Calculated properties

* Zn9Se8Cl2 (P42/nmc): r2SCAN+rVV10 bulk modulus B 49 GPa
* MgRuS2 (P-3m1): DFT (r2SCAN) bulk modulus B 120 GPa
* Na₂La₂Ti₂GeO₁₀ (No. 139): DFT (r2SCAN) bulk modulus B 135 GPa
* Ag₃VS₄ (No. 215): DFT (r2SCAN) bulk modulus B 25 GPa
* PdW₄S₈ (No. 186): DFT (r2SCAN) bulk modulus B 78 GPa
* CaNb2Ga4 (I4/mmm): DFT (r2SCAN) bulk modulus B 108 GPa
* YPt (No. 194): DFT (r2SCAN) bulk modulus B 107 GPa
* Li₂Mg₃₀Zn₈O₃₉ (No. 65): DFT (r2SCAN) bulk modulus B 161 GPa
* ThSnSe₃ (No. 63): r2SCAN+rVV10 bulk modulus B 65 GPa
* Ta₄Nb₁₂C₁₅ (No. 156): DFT (r2SCAN) bulk modulus B 299 GPa
* YNb₃O₆ (No. 193): DFT (r2SCAN) bulk modulus B 172 GPa
* MoIr₂ (No. 63): DFT (r2SCAN) bulk modulus B 355 GPa
* NaLi₂Co₄Ga₅ (No. 129): r2SCAN+rVV10 bulk modulus B 30 GPa
* InGaSb₂ (No. 33): r2SCAN+rVV10 bulk modulus B 50 GPa
* CuCrO₄ (No. 62): r2SCAN+U+rVV10 bulk modulus B 65 GPa
* NaLi₅LaSb₃ (No. 160): r2SCAN+rVV10 bulk modulus B 40 GPa
* Ta₂Ru₃Te (No. 139): DFT (r2SCAN) bulk modulus B 52 GPa
* Pt₃GaSi₅ (No. 2): DFT (r2SCAN) bulk modulus B 166 GPa
* CsTa2WS6 (P63/mcm): DFT (r2SCAN) bulk modulus B 44 GPa
* Ti₅Pt₂B₈ (No. 164): DFT (r2SCAN) bulk modulus B 237 GPa
* V6TcRu (I4/mmm): DFT (r2SCAN) bulk modulus B 236 GPa
* karrooite (MgTi₂O₅): DFT-PBEsol bulk modulus B 172 GPa [measured: bulk modulus = 158 GPa (karrooite, pseudobrookite type, disordered cations, isothermal, K' fixed at 4, high-pressure X-ray diffraction)]
* Tl4V2O7 (P-3m1): DFT (r2SCAN) bulk modulus B 37 GPa
* Mg₈Ni₁₅RhO₂₄ (No. 35): r2SCAN+U bulk modulus B 196 GPa